First-principles data

Crystal	Space group	Case	Functional	Remark	E_vac − E_VBM [eV]
rhombohedral TlTmS2(0001) surface	R-3m	half a layer of Tl termination above S, from the bulk band edges	r²SCAN+rVV10	4f levels left out	3.97
orthorhombic Sr3P4(010) surface	Fdd2	SrP termination above SrP2, from the bulk band edges	HSE06 hybrid DFT	-	3.69
hexagonal Na2Se2(10-11) surface	P63/mmc	half a layer of Na termination above Na and Se, from the bulk band edges	r²SCAN+rVV10	-	3.42
triclinic Li2Ag4P6O18·2H2O(100) surface	P-1	AgO2 termination above H, from the bulk band edges	r2SCAN meta-GGA	-	6.03
monoclinic C4H12N2O6V2(101) surface	P21/c	half a layer of O2H2 termination above H (out of VCNH), H (out of COH3), COH2 (out of COH3), VCN (out of VCNH), half a layer of O2H2 and O2H2, from the bulk band edges	HSE06 hybrid DFT	-	7.92
hexagonal GaVO3(10-10) surface	P63/mmc	GaO2 termination above V2O2, from the bulk band edges	r²SCAN+U	-	4.85
tetragonal SrZnPF(102) surface	P4/nmm	ZnF termination above SrP, from the bulk band edges	HSE06 hybrid DFT	-	4.03
CdSb2	Pna21	(010) surface, ending in Sb over Cd, from the bulk band edges	r²SCAN+rVV10	-	5.21
tetragonal Cs3NiF7(100) surface	P4/mbm	Cs termination above F, from the bulk band edges	r²SCAN+U	-	6.06
monoclinic Ba5B4O10F2(001) surface	C2/c	2 O termination above B and O, from the bulk band edges	r2SCAN meta-GGA	-	5.69
orthorhombic PbAl2O4(100) surface	Ama2	PbO termination above AlO, from the bulk band edges	HSE06 hybrid DFT	-	7.07
cubic Hf3SiO8(100) surface	P-43m	2 O termination above 2 Hf, from the bulk band edges	r2SCAN meta-GGA	-	8.05
orthorhombic MgB4(001) surface	Pnma	2 B termination above MgB2, from the bulk band edges	HSE06 hybrid DFT	-	4.29
Rb3Er(PO4)2	P-3m1	(10-10) surface, ending in Rb (out of RbPO) over O, PO (out of RbPO) and 2 O, from the bulk band edges	HSE06 hybrid DFT	4f levels left out	5.72
olivine LiMgAsO4(100) surface	-	Mg termination above 2 O, from the bulk band edges	r2SCAN meta-GGA	-	6.39
Mg2Sn2AsP3	C2	(11-1) surface, ending in MgSnP2 over MgSnAsP, from the bulk band edges	HSE06 hybrid DFT	-	5.81
tetragonal YPS4(101) surface	I41/acd	3 S termination above Y2S2 and 2 S, from the bulk band edges	HSE06 hybrid DFT	-	6.66
monoclinic Sc2S3(10-1) surface	C2/m	Sc2S3 termination above Sc2S3, from the bulk band edges	HSE06 hybrid DFT	-	6.10
double perovskite Sr2TmSbO6(001) surface	-	2 O termination above TmSb, from the bulk band edges	HSE06 hybrid DFT	4f levels left out	6.62
rhombohedral KScO2(10-11) surface	R-3m	half a layer of K termination above O, from the bulk band edges	r2SCAN meta-GGA	-	3.20
monoclinic Ba4ErRu3O12(31-1) surface	Cm	half a layer of O termination above Ba4ErRu3O4, from the bulk band edges	r2SCAN meta-GGA	4f levels left out	4.86
stannite-type Cu2CdSiTe4(110) surface	-	CdSiTe2 termination above Te, from the bulk band edges	HSE06 hybrid DFT	-	5.22
monoclinic ordered BaTe0.5Se2.5(110) surface	Cm	Se termination above BaSe2, from the bulk band edges	HSE06 hybrid DFT	-	5.15
tetragonal AuInSe2(001) surface	I-42m	Au termination above 2 Se, from the bulk band edges	r²SCAN+rVV10	-	6.02